r2SCAN's bands fitted to HSE06's (with spin-orbit coupling) predicts that tetragonal Al2 Mo1 O6 (P4_2/mnm) has an input bandgap (HSE06+SOC) of 2.19 eV.
r2SCAN's bands fitted to HSE06's (with spin-orbit coupling) predicts that orthorhombic silicon monoselenide (SiSe) (Cmc2_1) has an input bandgap (HSE06+SOC) of 0.90 eV.
r2SCAN's bands fitted to HSE06's (with spin-orbit coupling) gives wurtzite cadmium selenide (P6_3mc) an input bandgap (HSE06+SOC) of 1.41 eV.
r2SCAN's bands fitted to HSE06's (with spin-orbit coupling) predicts that monoclinic Ag1 Ga1 Mg1 Te3 (Cm) has an input bandgap (HSE06+SOC) of 0.97 eV.
r2SCAN's bands fitted to HSE06's (with spin-orbit coupling) predicts that CdIn2GeN4 (Pmn21) (temperature: 300, bands: hse06, carriers: holes, doping: 19) has an input bandgap (HSE06+SOC) of 1.39 eV.
r2SCAN's bands fitted to HSE06's (with spin-orbit coupling) gives orthorhombic Ba1 In2 Sb4 (Pnma) (temperature: 900, bands: hse06, carriers: holes, doping: 19) an input bandgap (HSE06+SOC) of 0.47 eV.
r2SCAN's bands fitted to HSE06's (with spin-orbit coupling) predicts that monoclinic Ga2 Se1 Te2 (Cc) (temperature: 600, bands: hse06, carriers: electrons, doping: 19) has an input bandgap (HSE06+SOC) of 1.71 eV.
r2SCAN's bands fitted to HSE06's (with spin-orbit coupling) predicts that kesterite Ag2ZnSnTe4 has an input bandgap (HSE06+SOC) of 0.66 eV.
r2SCAN's bands fitted to HSE06's (with spin-orbit coupling) gives SrSc2S4 (Pnma) an input bandgap (HSE06+SOC) of 2.28 eV.
r2SCAN's bands fitted to HSE06's (with spin-orbit coupling) predicts that MgCdSi2As4 (I-4) has an input bandgap (HSE06+SOC) of 1.85 eV.
r2SCAN's bands fitted to HSE06's (with spin-orbit coupling) predicts that rhombohedral In1 S6 Sc3 (R3) has an input bandgap (HSE06+SOC) of 2.39 eV.
r2SCAN's bands fitted to HSE06's (with spin-orbit coupling) gives tetragonal As1 Cu1 Ga2 Te2 (I-4m2) an input bandgap (HSE06+SOC) of 0.76 eV.